Calculated properties

Sb4SeTe5 (P2/m), sheet, 1 layer / MACE-MPA-0+D3(BJ) (machine-learned potential) / formation energy: -0.08 eV/atom